Computed values

Calculations on the reaction CuH* → Cu vacancy + CuH(g) at a top Cu atom (originally bonded to 3 Cl) on CuCl(110) surface (1.60 nm² surface cell) with HSE06-D3(BJ)//r2SCAN+rVV10 (remark: not checked against measurements; the whole slab distorted, so it may not be the real surface) yield a desorption energy of the volatile etch product of 3.47 eV.
With r2SCAN+rVV10, we obtain for the reaction Ga-O + H2O → Ga-OH + H-O of one molecule with one Ga-O bond in InGaZnO4 (amorphous) (at one 1.87 Å bond picked as typical, with the attacked Ga bonded to 5 O, and the leaving O to 1 Ga, 2 Zn and 1 In at angles of 103°, 106° and 131° to the bond, at the transition state) (remark: a learned potential made the glass; other bonds change too; the attacked bond doesn't fully break) a net charge on the attacked Ga by Bader partitioning of 1.95 e, a QTAIM charge of the leaving O atom of -1.31 e, a Bader charge q of the O from the incoming molecule of -1.33 e and a net atomic charge of the transferred H from Bader analysis of 0.61 e.
Calculations on ZnO (hexagonal, P63mc) with 2.78% V occupancy on the Zn site (1.2×10²¹ cm⁻³) (neutral dopants in a periodic supercell, undoped r2SCAN lattice parameters, without SOC) with TASK on r2SCAN geometries (remark: not checked against measurements) yield a host-core-aligned shift of the valence band maximum (VBM) with doping of -0.031 eV, a Bloch spectral weight of the VB edge of 86 %, a V share of the VB edge of 0.2 %, a minority-minus-majority spin splitting of the valence band maximum (VBM) of 0.003 eV, a CBM shift upon doping, with host-core alignment of -0.026 eV and a Bloch spectral weight of the CB edge of 99 %.
With HSE06, we obtain for a complex of N on the B site and the B vacancy (N_B–V_B) in h-BN (at the measured lattice, charge 0, spin 1/2, about Cs symmetry, nucleus: B with 3 N at 1.39 to 1.47 Å, 1.39 Å from the atom with the most spin) a ¹¹B nuclear quadrupole coupling eQV_zz/h of 3.64 MHz, an EFG asymmetry parameter η of 0.32, a spin-up minus spin-down electron count in the atom's Voronoi cell of -0.004 electrons, a s contribution to the site's PAW-sphere spin magnetisation of -0.002 electrons and an atomic p spin population ρ_p (PAW sphere) of -0.009 electrons.
Calculations on a Ti atom (in Cl3Ti; bonded to 3 Cl, and to 3 O of the surface) of the adsorbed product of the step TiCl4 → TiCl3* + Cl* on bare rutile TiO2(110) (coverage 0.87 per nm²) with PBEsol ΔSCF on r2SCAN+rVV10 geometries (remark: its lab check passed, but had no case like this; its calibration, in a metal, may not carry over; the product may have lower forms; less sure for a transition metal in a compound) yield a BE(Ti 2p3/2) relative to E_vac of the surface prior to adsorption (single-line experimental calibration) of 463.11 eV.
With optB86b-vdW on r2SCAN geometries, we obtain for Bi diffusing by the vacancy mechanism in Ni2Al3 in P-3m1, No. 164 (Al-site substitutional–vacancy pair, vacancy also on the Al site) (remark: not checked against measurements; the host rearranges differently round the pair and the lone vacancy; in the lowest pair an atom of Ni has filled the Al vacancy and left its own site empty) a binding energy of the solute–vacancy pair (positive values mean binding) of 1.26 eV.
Calculations on an O atom (bonded to 3 In and 1 Ga; 3.01 Å from the defect) at an O vacancy (charge +2; the missing O was bonded to 3 In and 1 Zn; nearest metals In at 2.2 Å, In at 2.4 Å, Zn at 2.7 Å, In at 2.7 Å and Zn at 2.9 Å) in a-In–Ga–Zn–O with cation ratio In:Ga:Zn = 3:1:1 with r2SCAN (remark: not checked against measurements; a learned potential made the glass; without the cell's charged background, about 0.2 eV higher per unit of positive charge; with the core hole its sign may differ) yield an initial-state oxygen 1s core-electron binding energy minus its mean value in the film without defects of 0.48 eV and an O 1s binding energy shift in the initial-state approximation, relative to the same atom without the defect of 0.17 eV.
With r2SCAN+rVV10, we obtain for the reaction H(surface) + HF(g) → F(surface) + H2(g) on diamond(111), with one H on each top C atom, after replacing 13.7 H per nm² by F (0.88 nm² cell) (remark: this method missed its lab check on metals) an average reaction energy from zero to this coverage of 0.95 eV and a ΔE_r averaged over the coverage interval starting at 9.1 nm⁻² and ending at this coverage of 1.28 eV.
With r2SCAN+rVV10//rev-vdW-DF2, we obtain for the reaction Hf(NH3)Cp2* → Hf(NH2)Cp2* + H* on Hf/N-terminated HfN(100) (remark: the same calculation in rev-vdW-DF2 missed its lab check; the barrier may be far too high, as the path may not begin at the reactant's lowest pose; DFT didn't follow the whole path) an activation energy (E_a) relative to the adsorbed reactant state of 1.42 eV.
Calculations on a zinc adatom on molybdenum (100) with r2SCAN+rVV10 (remark: this method missed its lab check on metal adatoms; the slab's magnetism may be an artefact) yield a ΔE_ads from the free atom (negative = exothermic) of -2.421 eV.
With PBEsol on HSE06 geometries, we obtain for a Ga vacancy with added 2 H (charge +2; spin moment 1 μB; 2.3 Å into the amorphous InGa3Zn2O8 from the interface; nearest its centre are In at 1.5 Å, O at 1.7 Å and O at 1.9 Å) in a stack of amorphous HfO2 on amorphous InGa3Zn2O8 (remark: atoms' shifts narrowly missed their lab check; one small model of the interface; includes a wider rearrangement of the stack; an unsure alignment; atoms move off their sites; the passivant doesn't stay bonded at the defect) a defect-induced ΔE_B(O 1s) (initial state, one atom 4.3 Å from the defect center, lower of 2 distinct values there) of 0.09 eV, a defect-induced O 1s core-level binding energy shift (initial-state approximation, single atom at 4.3 Å from the defect centre, higher-valued of 2 groups there) of 0.41 eV, a defect-induced initial-state Zn 2p CLS of a single atom at 4.4 Å from the centre of the defect of -0.23 eV, a defect-induced initial-state O 1s CLS of a single atom at 4.8 Å from the centre of the defect of 0.00 eV, a defect-induced initial-state O 1s CLS of a single atom at 5.0 Å from the centre of the defect of -0.56 eV and a defect-induced initial-state Zn 2p CLS of a single atom at 5.0 Å from the centre of the defect of 0.15 eV.
With HSE06 on r2SCAN+rVV10 geometries, we obtain for a slab model of the tetragonal HfO2 (001) surface (P42/nmc, free-standing, 6 cation layers) (HCl adsorbed on both surfaces at 1 per 25 Å² each, indexed to lattice parameters 3.6, 3.6 and 5.2 Å) (remark: not checked against measurements; the film left that phase as it relaxed, and what it became depends on the search; sensitive to the arrangement of H) a size of the vacuum-level shift from one face to the other of 0.00 eV.
With PBEsol, we obtain for Au diffusion along the Σ5(310)[001] STGB in fcc Rh (remark: the same calculation in r2SCAN missed its lab check; may depend on the cell's width) a diffusion activation energy along [001], including any defect formation of 2.01 eV, a diffusion activation energy along [1-30], including any defect formation of 2.22 eV, a minimum activation energy over directions, referenced to bulk diffusion of -1.80 eV and a Q_gb,min − Q_bulk + E_seg of -2.44 eV.
Calculations on Zn on Ga's site next to a vacancy of O in β-Ga2O3 in C2/m (charge 0, spin 1/2, on the O site with 3 Ga at a mean 1.91 Å and the Ga site with 6 O at a mean 2.00 Å, about C1 symmetry, nucleus: O with 3 Ga at 1.84 to 1.95 Å, 1.85 Å from the atom with the most spin) with HSE06 (remark: this charge is never the stable one) yield an atomic p spin population ρ_p (PAW sphere) of 0.049 electrons.
Calculations on vacancy-compensated Gd-doped Hf0.5Zr0.5O2 in the antipolar Pbca structure, 12.5% Gd on cation sites, 3.12% V_O on O sites (in-plane lattice fixed to the polar phase's (111) plane at -2% biaxial strain, most stable orientation of this phase, one Hf14Zr14Gd4O62 special quasirandom structure) with r2SCAN+rVV10 yield a cell volume per cation of 33.63 Å^3 and a (σ_xx + σ_yy)/2 with z along the plane normal, tensile positive of -6.6 GPa.
With PW6B95-D3(BJ)//ωB97X-D3(BJ) (ωB97X-V for some structures), we obtain for the gas-phase silylation reaction MoOF4 + SiHCl3 → MoO(SiCl3)F3 + HF (remark: not checked against measurements) a ΔH‡ (298 K, singlet path, vs. separated reactants) of 193.4 kJ mol⁻¹.